DFT results

a single Nb adatom at an A step (with a square microfacet) of Cu(111)
functional: transition-state theory on PBEsol with r2SCAN+rVV10's prefactor
remark: the same calculation in r2SCAN+rVV10 missed its lab check on barriers; the adatom is metastable, as it's lower once it enters or rearranges the surface; the prefactor is assumed, and may be tenfold off
rate per path of descending the step by exchange (25 °C): 1.4e+10 s⁻¹
rate per path of descending the step by exchange (100 °C): 3.5e+10 s⁻¹

3C-carborundum, Si-site Co, charge-neutral paramagnetic centers with 1 unpaired electron, N$_{def}$ = 1×10^20 cm^-3
functional: r2SCAN + T-matrix and Boltzmann transport
remark: this method missed its lab check; leaves out scattering by the defect's spin or reorientation; rough, as its spin state depends on the k-points; rough, as a distortion around the defect is nearly unstable
lattice thermal conductivity at 300 K (with only the defect's mass change): 310 W/(m K)
lattice thermal conductivity at 300 K (with only the defect's force-constant change): 108 W/(m K)

amorphous indium gallium zinc oxide with an atomic ratio of In:Ga:Zn = 3:2:1, O atom (bonded to 2 In and 1 Ga; 2.87 Å from the defect) at an O vacancy holding two H (charge 0; as two H on metals; the missing O was bonded to 2 In, 1 Ga and 1 Zn; nearest metals Zn at 1.7 Å, Ga at 2.0 Å, In at 2.8 Å, In at 2.8 Å and In at 3.2 Å)
functional: DFT (r2SCAN)
remark: such values missed their lab check; a learned potential made the glass; includes a lasting rearrangement of the glass
quadrupole coupling C_Q of ¹⁷O: 3.67 MHz
field-gradient asymmetry η: 0.57

monoclinic ZrO2 (space group P21/c), Mg on Zr's site next to a vacancy of O, charge +1, spin 1/2, on the O site with 3 Zr at a mean 2.09 Å, about C1 symmetry, nucleus: Zr with 7 O at 2.03 to 2.27 Å, 2.21 Å from the atom with the most spin
functional: DD-PBE0 on HSE06 geometries
remark: this charge is never the stable one
quadrupole coupling eQVzz/h of ⁹¹Zr: 21.7 MHz
net spin on the atom (in its Voronoi cell): -0.010 electrons

solid Mg(C14H29OSi2)2 (C14H29OSi2 has SMILES C[Si](C)(C)[CH-]C=C(CC1CCCO1)[Si](C)(C)C), molecular crystal, space group Pccn, 4 formula units per primitive cell
functional: PBE0-D4//rev-vdW-DF2
remark: the same calculation in rev-vdW-DF2 missed its lab check on differences between like compounds
static sublimation energy (no vibrations): 149.9 kJ/mol
sublimation enthalpy at 298 K (estimated as the static energy minus 2RT): 145.0 kJ/mol
D4 dispersion part of the static sublimation energy: 163.1 kJ/mol

the reaction SiClI* → SiCl* + I* on Mo/Si-terminated tetragonal MoSi2(110)
functional: RPBE//rev-vdW-DF2
remark: not checked against measurements
reaction energy (each species adsorbed separately): -0.39 eV

MgO (magnesia), Mg-site Nb, charge +1, spin 1, about D4h symmetry, nucleus: Nb with 6 O at 2.11 to 2.18 Å, part of the defect and with the most spin
functional: hybrid DFT (HSE06)
remark: transition-metal guests' couplings missed their lab check; much of the isotropic part may be the PAW potential's error; the PAW potential put a test molecule's isotropic part far off; the orbital term is left out, and may be large
principal ⁹³Nb hyperfine value (smallest in size): -154 MHz
principal ⁹³Nb hyperfine value (middle in size): -300 MHz
principal ⁹³Nb hyperfine value (largest in size): -300 MHz
core-polarization part of the isotropic ⁹³Nb hyperfine coupling: -43.5 MHz

clean m-HfO$_{2}$($\bar{1}$11), ligand transfer O* + BBr3 → O-BBr2* + Br*, which hands Br to a top Hf atom (originally bonded to 6 O), 1.31 nm² surface cell
functional: r2SCAN+rVV10
Br-Hf distance at the transition state (a bond that the reaction forms): 2.67 Å
B-O distance at the transition state (a bond that the reaction forms): 1.33 Å
B-Br distance at the transition state (a bond that the reaction breaks): 3.04 Å
lower bound on the transition state's imaginary frequency: 29 cm-1

vacancy-compensated Sr-doped Pca2₁ Hf$_{0.5}$Zr$_{0.5}$O$_{2}$, Sr on 3.12% of cation sites and vacancies on 1.56% of O sites, -3% biaxial strain relative to the polar phase's (111) plane, lowest-energy orientation for this phase, one Zr$_{16}$Hf$_{15}$SrO$_{63}$ SQS cell
functional: DFT (LDA)
remark: not checked against measurements
shortest edge of the pseudocubic cell: 4.965 Å
middle edge of the pseudocubic cell: 4.979 Å
longest edge of the pseudocubic cell: 5.142 Å

bare rutile GeO2(110), reaction Ge* + NbF5(g) → [1 Nb in Ge's place, with 1 F adsorbed]* + GeF4(g) at a top Ge atom (originally bonded to 5 O), 1.43 nm² cell
functional: rev-vdW-DF2//r2SCAN+rVV10
remark: not checked against measurements; sensitive to the slab's thickness
reaction energy of the conversion: -0.03 eV

excess Ge atom in non-crystalline Ni$_{55}$W$_{45}$, relaxed from the largest voids, site-averaged
functional: DFT (r2SCAN)
remark: not checked against measurements; a learned potential made the glass; other atoms move most in some hops; some hops end in hardly any well
solution energy at the easiest hop's saddle (against bulk Ge): 1.57 eV

the gas-phase dissociation MoCl2(NCMe)2 → MoCl(NCMe)2 + Cl, NCMe: acetonitrile
functional: B2GP-PLYP-D3(BJ)//ωB97X-D3(BJ)
remark: not checked against measurements
bond dissociation energy at 0 K: 2.82 eV